First-principles data

| formula | symmetry | system | method | result |
|---|---|---|---|---|
| IrGa2 | Fm-3m | - | G0W0@r2SCAN | G0W0 quasiparticle lifetime of electrons 2 eV above the Fermi level 6.6 fs; inelastic mean free path of electrons at 2 eV from one-shot GW 7.3 nm; inelastic mean free path of electrons at 5 eV from one-shot GW 2.1 nm; G0W0 hole lifetime at 2 eV 9.1 fs; inelastic mean free path (IMFP) of 2 eV holes from G₀W₀ 3.2 nm |
| SrAlSi5 | Pnma | start: r²SCAN | G0W0@r2SCAN | G0W0 quasiparticle lifetime of electrons 2 eV above the Fermi level 14.3 fs; inelastic mean free path of electrons at 2 eV from one-shot GW 5.4 nm; inelastic mean free path of electrons at 5 eV from one-shot GW 1.1 nm |
| V2RhIr | Amm2 | start: r²SCAN | G0W0@r2SCAN | G0W0 quasiparticle lifetime of electrons 2 eV above the Fermi level 3.8 fs; inelastic mean free path of electrons at 2 eV from one-shot GW 1.0 nm; G0W0 hole lifetime at 2 eV 7.9 fs; inelastic mean free path (IMFP) of 2 eV holes from G₀W₀ 3.2 nm; inelastic mean free path of electrons at 5 eV from one-shot GW 1.0 nm |
| Ge3Se4 | R-3m | start: r²SCAN | G0W0@r2SCAN | G0W0 quasiparticle lifetime of electrons 2 eV above the Fermi level 15.4 fs; inelastic mean free path of electrons at 2 eV from one-shot GW 6.3 nm; G0W0 hole lifetime at 2 eV 4.9 fs; inelastic mean free path (IMFP) of 2 eV holes from G₀W₀ 2.7 nm; inelastic mean free path of electrons at 5 eV from one-shot GW 1.3 nm |